Calculated properties

With r2SCAN, we obtain for KPtAsS2 (P21) a density-of-states mass of the electrons of 2.52 mₑ, a density-of-states mass of the holes of 3.30 mₑ, a mean hole mass in r2SCAN of 1.65 mₑ, an electrons' least distance to the next band, among the states near their edge of 0.34 eV, an electron mass in the lightest direction of 0.59 mₑ and an electron mass in the heaviest direction of 2.30 mₑ.
Calculations on RbNaTeO₃ (P2₁/c) with r2SCAN+rVV10 yield a density-of-states mass of the electrons of 1.04 mₑ, a density-of-states mass of the holes of 3.47 mₑ, an electrons' least distance to the next band, among the states near their edge of 0.18 eV, an electron mass in the lightest direction of 0.78 mₑ, an electron mass in the heaviest direction of 1.87 mₑ and a distance from the electrons' edge to the other spin's of 0.00 eV.
With a calculation of effective masses (r2SCAN on HSE06's structure, without spin-orbit coupling), we obtain for BiAsO4 (I41/amd) a density-of-states mass of the electrons of 4.24 mₑ, a density-of-states mass of the holes of 3.50 mₑ, a mean hole mass of 0.98 mₑ, an electrons' least distance to the next band, among the states near their edge of 0.00 eV, an electron mass in the lightest direction of 1.16 mₑ and an electron mass in the heaviest direction of 2.02 mₑ.
Calculations on BeGaSiN₃ (P2₁) with a calculation of effective masses (r2SCAN on HSE06's structure, without spin-orbit coupling) yield a density-of-states mass of the electrons of 0.39 mₑ, a density-of-states mass of the holes of 1.93 mₑ, a mean hole mass of 1.51 mₑ, an electrons' least distance to the next band, among the states near their edge of 0.89 eV, an electron mass in the lightest direction of 0.37 mₑ and an electron mass in the heaviest direction of 0.43 mₑ.
With r2SCAN+rVV10, we obtain for MgZnO2 (Pna21) a density-of-states mass of the electrons of 0.31 mₑ, a density-of-states mass of the holes of 5.20 mₑ, an electrons' least distance to the next band, among the states near their edge of 3.90 eV, an electron mass in the lightest direction of 0.31 mₑ, an electron mass in the heaviest direction of 0.32 mₑ and a distance from the electrons' edge to the other spin's of 0.00 eV.
With a calculation of effective masses (r2SCAN on HSE06's structure, without spin-orbit coupling), we obtain for 33R-SiC (R3m) a density-of-states mass of the electrons of 1.70 mₑ, a density-of-states mass of the holes of 2.08 mₑ, a mean hole mass of 1.54 mₑ, an electrons' least distance to the next band, among the states near their edge of 0.36 eV, an electron mass in the lightest direction of 0.36 mₑ and an electron mass in the heaviest direction of 46.93 mₑ. In experiments on SiC (6H, P63mc), the hole mass is 1 m_e. In experiments on SiC (alpha, wurtzite, P63mc), the electron mass is 0.6 m_e (300 K).
With r2SCAN+rVV10, we obtain for Al₄Ge₃Sb₄SiO₂₄ (Cmm2) a density-of-states mass of the electrons of 0.35 mₑ, a density-of-states mass of the holes of 1.86 mₑ, an electrons' least distance to the next band, among the states near their edge of 0.66 eV, an electron mass in the lightest direction of 0.35 mₑ, an electron mass in the heaviest direction of 0.37 mₑ and a distance from the electrons' edge to the other spin's of 0.00 eV.
Calculations on Rh₂Ge₃Te₃ (R3̄) with r2SCAN+rVV10, without spin-orbit coupling, at 300 K yield a density-of-states mass of the electrons of 4.01 mₑ and a density-of-states mass of the holes of 0.17 mₑ.
With r2SCAN, we obtain for BaO (P6₃/mmc) a density-of-states mass of the electrons of 0.43 mₑ, a density-of-states mass of the holes of 3.81 mₑ, an electrons' least distance to the next band, among the states near their edge of 2.47 eV, an electron mass in the lightest direction of 0.38 mₑ, an electron mass in the heaviest direction of 0.58 mₑ and a distance from the electrons' edge to the other spin's of 0.00 eV. Measurements on BaO (phase not stated) find an electron mass of 0.59 m_e (600 K, Hall mobility).
With r2SCAN, we obtain for SiC2 (Pna21) a density-of-states mass of the electrons of 1.59 mₑ, a density-of-states mass of the holes of 0.55 mₑ, an electrons' least distance to the next band, among the states near their edge of 0.18 eV, an electron mass in the lightest direction of 0.58 mₑ, an electron mass in the heaviest direction of 0.71 mₑ and a distance from the electrons' edge to the other spin's of 0.00 eV.
With r2SCAN+rVV10, without spin-orbit coupling, at 300 K, we obtain for BaPbS₂ (R3̄m) a density-of-states mass of the electrons of 0.36 mₑ and a density-of-states mass of the holes of 1.30 mₑ.
With r2SCAN+rVV10, we obtain for GaAl₃N₄ (Cm) a density-of-states mass of the electrons of 0.28 mₑ, a density-of-states mass of the holes of 1.94 mₑ, an electrons' least distance to the next band, among the states near their edge of 1.29 eV, an electron mass in the lightest direction of 0.28 mₑ, an electron mass in the heaviest direction of 0.30 mₑ and a distance from the electrons' edge to the other spin's of 0.00 eV.
With r2SCAN+rVV10, we obtain for KAg₂VO₄ (I4/mcm) a density-of-states mass of the electrons of 3.55 mₑ, a density-of-states mass of the holes of 6.29 mₑ, an electrons' least distance to the next band, among the states near their edge of 0.77 eV, an electron mass in the lightest direction of 1.50 mₑ, an electron mass in the heaviest direction of 5.02 mₑ and a distance from the electrons' edge to the other spin's of 0.00 eV.
With r2SCAN, we obtain for HfSiO₄ (I4₁/amd) a density-of-states mass of the electrons of 10.28 mₑ, a density-of-states mass of the holes of 3.46 mₑ, an electrons' least distance to the next band, among the states near their edge of 0.00 eV, an electron mass in the lightest direction of 1.70 mₑ, an electron mass in the heaviest direction of 16.84 mₑ and a distance from the electrons' edge to the other spin's of 0.00 eV.
With r2SCAN+rVV10, we obtain for CsPrTeBr₂ (Pnma) a density-of-states mass of the electrons of 1.29 mₑ, a density-of-states mass of the holes of 2.68 mₑ, an electrons' least distance to the next band, among the states near their edge of 0.00 eV, an electron mass in the lightest direction of 0.38 mₑ, an electron mass in the heaviest direction of 7.28 mₑ and a distance from the electrons' edge to the other spin's of 0.00 eV.
With r2SCAN, we obtain for KPbOF (F4̄3m) a density-of-states mass of the electrons of 2.36 mₑ, a density-of-states mass of the holes of 34.87 mₑ, a mean hole mass in r2SCAN of 33.63 mₑ, an electrons' least distance to the next band, among the states near their edge of 0.58 eV, an electron mass in the lightest direction of 1.00 mₑ and an electron mass in the heaviest direction of 1.00 mₑ.
Calculations on Na2BeSiSe4 (C2) with r2SCAN yield a density-of-states mass of the electrons of 0.47 mₑ, a density-of-states mass of the holes of 0.69 mₑ, an electrons' least distance to the next band, among the states near their edge of 0.31 eV, an electron mass in the lightest direction of 0.46 mₑ, an electron mass in the heaviest direction of 0.65 mₑ and a distance from the electrons' edge to the other spin's of 0.00 eV.
Calculations on Ag32Cu15Ge2O4(PO4)15 (P1) with r2SCAN, without spin-orbit coupling, at 300 K yield a density-of-states mass of the electrons of 1.80 mₑ and a density-of-states mass of the holes of 7.61 mₑ.
With r2SCAN+rVV10, we obtain for AlGeAsO6 (P42nm) a density-of-states mass of the electrons of 0.35 mₑ, a density-of-states mass of the holes of 1.37 mₑ, an electrons' least distance to the next band, among the states near their edge of 1.42 eV, an electron mass in the lightest direction of 0.33 mₑ, an electron mass in the heaviest direction of 0.38 mₑ and a distance from the electrons' edge to the other spin's of 0.00 eV.
With r2SCAN, we obtain for MgGa₂SiN₄ (I4̄2m) a density-of-states mass of the electrons of 0.28 mₑ, a density-of-states mass of the holes of 1.90 mₑ, an electrons' least distance to the next band, among the states near their edge of 0.56 eV, an electron mass in the lightest direction of 0.27 mₑ, an electron mass in the heaviest direction of 0.31 mₑ and a distance from the electrons' edge to the other spin's of 0.00 eV.
Calculations on LiGe2(AsO4)3 (R-3c) with r2SCAN+rVV10 yield a density-of-states mass of the electrons of 0.38 mₑ, a density-of-states mass of the holes of 2.25 mₑ, an electrons' least distance to the next band, among the states near their edge of 1.70 eV, an electron mass in the lightest direction of 0.35 mₑ, an electron mass in the heaviest direction of 0.48 mₑ and a distance from the electrons' edge to the other spin's of 0.00 eV.
Calculations on Ge5O(AsO4)6 (R-3) with r2SCAN+rVV10 yield a density-of-states mass of the electrons of 0.48 mₑ, a density-of-states mass of the holes of 6.43 mₑ, an electrons' least distance to the next band, among the states near their edge of 1.62 eV, an electron mass in the lightest direction of 0.47 mₑ, an electron mass in the heaviest direction of 0.52 mₑ and a distance from the electrons' edge to the other spin's of 0.00 eV.
With r2SCAN+rVV10, we obtain for HgAl₂O₄ (Fd3̄m) a density-of-states mass of the electrons of 0.26 mₑ, a density-of-states mass of the holes of 5.42 mₑ, an electrons' least distance to the next band, among the states near their edge of 2.97 eV, an electron mass in the lightest direction of 0.27 mₑ, an electron mass in the heaviest direction of 0.27 mₑ and a distance from the electrons' edge to the other spin's of 0.00 eV.
With r2SCAN+rVV10, we obtain for Li₂HgCl₄ (Imma) a density-of-states mass of the electrons of 0.44 mₑ, a density-of-states mass of the holes of 1.66 mₑ, an electrons' least distance to the next band, among the states near their edge of 0.30 eV, an electron mass in the lightest direction of 0.45 mₑ, an electron mass in the heaviest direction of 0.46 mₑ and a distance from the electrons' edge to the other spin's of 0.00 eV.